Crystal	Symmetry	Case	lab value	Method	Remark	Result
PaRh2Y	P21/m, No. 11	-	-	DFT (r2SCAN)	-	density 10.20 g/cc; decomposition energy (negative if stable) -25 meV atom⁻¹; atomisation energy per atom 6.27 eV atom⁻¹; electronic density of states at the Fermi level N(E_F) 0.62 per eV per atom
Ne63Tl	Fm-3m	-	-	rev-vdW-DF2	the magnetic order is undecided	maximum on-site magnetic moment 0.39 Bohr magnetons; saturation magnetisation μ_0M_s 0.01 T; abs(P(E_F)) 100 %
SrTe2	Pa-3, No. 205	-	-	hybrid DFT (HSE06)	-	theoretical smallest valence-to-conduction band separation at the same k-point 2.55 eV; theoretical band gap with SOC 2.37 eV
AgCdInS3	I-42d, No. 122	carriers: holes	-	HSE06 with spin-orbit coupling where it matters, averaged at 300 K, over all directions	-	avg. m_h* at the HSE06 level 0.92 m_e
CuSi2Y	Cmcm, No. 63	-	-	DFT (r2SCAN)	-	magnetic moment per atom 0.0 Bohr magnetons per atom
Al2Ba3P4	Pnma, No. 62	(1 1 0) surface plane	-	DFT (r2SCAN)	-	surface formation energy 0.6 J/m^2
Cd4SSe2Te	I-42m, No. 121	-	-	DD-RSH-CAM with spin-orbit coupling	-	theoretical band gap 1.9 eV
Co	Im-3m	-	Co (β, fcc, Fm-3m): formation enthalpy 0.11 kcal/mol (298 K, relative to hexagonal α-Co)	DFT (r2SCAN)	-	heat of formation 0.0 eV atom⁻¹
CdGa2GeN4	I-42m, No. 121	-	-	DFT (r2SCAN)	-	average volume per atom 12 Å^3/atom
CoTe2Th3	C2/m, No. 12	(1 0 -1) surface plane	-	DFT (r2SCAN)	on (10−1), with the saddle 0.17 eV below the gas	ΔE‡_diss from H2(g) (r²SCAN) 0 eV
In2P4SnZn	I-4, No. 82	-	-	DFT (r2SCAN)	-	weighted surface energy of the Wulff shape 0.81 J/m^2; percentage of total facet area from the dominant form in the equilibrium morphology 49 %; Wulff shape flatness 1.01; Wulff shape elongation 1; sphericity of the Wulff shape 0.95; ΔE_f (5 nm particle) -0.166 eV atom⁻¹
SbScZr2	P42/mmc, No. 131	-	-	DFT-PBEsol	-	average volume per atom 21 Å^3/atom
delta′-Al3Li	-	-	-	DFT (r2SCAN)	-	bulk modulus 70 GPa
Nd63Sr	Fm-3m, No. 225	-	-	DFT (r2SCAN)	4f moments left out	magnetic moment per atom 0.0 Bohr magnetons per atom
SiTi8	C2/m, No. 12	(4 0 -3) surface plane	-	DFT-PBEsol	-	surface formation energy 2.1 J/m^2
Y2Si3O3N4	P21	-	-	r²SCAN+rVV10	-	magnetic moment per atom 0.0 Bohr magnetons per atom
Ni-lizardite (nickel silicate hydroxide)	-	-	-	r²SCAN+U+rVV10	-	energy cost of exfoliation per unit area (ΔE_exf) 38.1 meV/Å²; exfoliation energy excluding the vdW contribution 24.6 meV/Å²
CuGaSe3Zn	C2221, No. 20	-	-	r²SCAN+rVV10	-	G 31 GPa; Young's modulus 82 GPa
ordered SbTe0.5S2.5	P21/m, No. 11	-	-	r²SCAN+rVV10	-	theoretical band gap 1.8 eV
CoFeZr	Imma, No. 74	-	-	DFT (r2SCAN)	-	Wulff shape elongation 1.022; Wulff shape flatness 1; percentage of total facet area from the dominant form in the equilibrium morphology 29 %; weighted surface energy of the Wulff shape 2.32 J/m^2; ΔE_f (5 nm particle) 0.048 eV atom⁻¹; sphericity of the Wulff shape 0.98
HgRb2Se4Sn	I-42m, No. 121	(1 1 0) surface plane	-	the study of adsorption in HSE06 (starting from r²SCAN+rVV10's structures)	-	HSE06-calculated hydrogen adsorption energy ΔE_H 0.97 eV
Sr2MnSbO6	I4/m	-	-	r²SCAN+U	-	magnetic moment per atom 0.4 Bohr magnetons per atom
holmium(III) telluride	Fddd, No. 70	(0 1 0) surface plane	-	r²SCAN+rVV10	-	surface formation energy 0.5 J/m^2
Al16Pd7Ti6	Fm-3m, No. 225	-	-	DFT (r2SCAN)	-	G 76 GPa; Young's modulus 192 GPa